{"compound": "surface decomposition of Al(CH3)Cl* to Al(CH3)* + Cl* on the Al termination of RuAl(100)", "method": "rev-vdW-DF2", "remark": "this method missed its lab check", "transition-state energy relative to the adsorbed reactant [eV]": 0.58}
{"compound": "surface reaction RuO(C2H5)F3_ads → RuOF3_ads + C2H5_ads over Ru(0001)", "method": "optB88-vdW//rev-vdW-DF2", "remark": "the same calculation in rev-vdW-DF2 missed its lab check; further bonds break past the saddle", "transition-state energy relative to the adsorbed reactant [eV]": 0.57}
{"compound": "reaction Al(hfac)* → Al* + hfac* on Rh(111)", "system": "hfac: hexafluoroacetylacetonate", "method": "optB88-vdW//rev-vdW-DF2", "remark": "the same calculation in rev-vdW-DF2 missed its lab check", "transition-state energy relative to the adsorbed reactant [eV]": 1.51}
{"compound": "reaction Ir(C2H4)* → Ir* + C2H4* on Ir(111) precovered with 3.9 CO per nm²", "system": "1.03 nm² cell", "method": "rev-vdW-DF2", "remark": "this method missed its lab check on clean surfaces' barriers; DFT didn't follow the whole path", "transition-state energy relative to the adsorbed reactant [eV]": 1.38, "reverse activation barrier from the separately adsorbed products [eV]": 0.30}
{"compound": "ring opening of adsorbed cyclo[CCCCHCHCH] to CCHCHCHCC* on Mo(321)", "method": "rev-vdW-DF2", "remark": "this method missed its lab check; the barrier may be too low, as DFT didn't follow the whole path", "transition-state energy relative to the adsorbed reactant [eV]": 0.50}
{"compound": "the reaction MoOI4* → MoI4* + O* on Si-terminated Mo3Si(110)", "method": "optB88-vdW//rev-vdW-DF2", "remark": "the same calculation in rev-vdW-DF2 missed its lab check", "transition-state energy relative to the adsorbed reactant [eV]": 0.44, "saddle-point energy with respect to the gaseous reactant [eV]": -3.81}
{"compound": "dissociation of adsorbed CH3CH(CH3)NCH into adsorbed CH3CH(CH2)NCH and H on the Al/Co-terminated CoAl(110) surface", "method": "optB88-vdW//rev-vdW-DF2", "remark": "the same calculation in rev-vdW-DF2 missed its lab check", "transition-state energy relative to the adsorbed reactant [eV]": 1.02}
{"compound": "reaction Al(C2H5)* → Al* + C2H5* on Al-terminated Al3Ta(110)", "method": "r2SCAN+rVV10//rev-vdW-DF2", "remark": "the same calculation in rev-vdW-DF2 missed its lab check", "transition-state energy relative to the adsorbed reactant [eV]": 0.60}
{"compound": "decomposition of adsorbed Al(C2H5)Cl to adsorbed AlCl and adsorbed C2H5 on Al/Ni-terminated NiAl(110)", "method": "RPBE//rev-vdW-DF2", "transition-state energy relative to the adsorbed reactant [eV]": 0.86}
{"compound": "dissociation AlH(Me-amd)* → AlH* + Me-amd* on the Al/Sc-terminated Al3Sc(111) surface", "system": "Me-amd: N,N'-dimethylacetamidinate", "method": "RPBE//rev-vdW-DF2", "remark": "DFT didn't follow the whole path", "transition-state energy relative to the adsorbed reactant [eV]": 1.01}
{"compound": "splitting of chemisorbed SiCl3OH into adsorbed SiCl2OH and a chlorine adatom on Si-terminated MoSi2(112) with the tetragonal structure", "method": "RPBE//rev-vdW-DF2", "remark": "the reactant is unbound in this method, so this means little", "transition-state energy relative to the adsorbed reactant [eV]": 1.00}
{"compound": "reaction cyclo[CH2CH2CH2CH2CH2]* → cyclo[CH2CH2CH2CH2CH]* + H* on Si-terminated ZrSi2(021) (axes c < a < b)", "method": "RPBE//rev-vdW-DF2", "remark": "the barrier may be too low, as DFT didn't follow the whole path; the reactant is unbound in this method, so this means little", "transition-state energy relative to the adsorbed reactant [eV]": 1.45}
{"compound": "the reaction CHOH* → HCO* + H* on Si-terminated C54-TiSi2(111)", "method": "RPBE//rev-vdW-DF2", "transition-state energy relative to the adsorbed reactant [eV]": 0.55}
{"compound": "elementary step cyclo[CCHCHCHCH]* ⟶ CHCHCHCCH* on the Si-terminated (111) facet of NiSi2", "method": "rev-vdW-DF2", "remark": "this method missed its lab check", "transition-state energy relative to the adsorbed reactant [eV]": 1.97}
{"compound": "dissociation of adsorbed SiH2Cl into adsorbed SiHCl and H on the Co/Si-terminated CoSi(100) surface", "method": "optB88-vdW//rev-vdW-DF2", "remark": "the same calculation in rev-vdW-DF2 missed its lab check; the top lies below the separated reactants or products", "transition-state energy relative to the adsorbed reactant [eV]": 0.19}
{"compound": "the reaction SiH2Cl* → SiH2* + Cl* on Si-terminated TaSi2(10-12)", "method": "r2SCAN+rVV10//rev-vdW-DF2", "remark": "the same calculation in rev-vdW-DF2 missed its lab check", "transition-state energy relative to the adsorbed reactant [eV]": 0.32}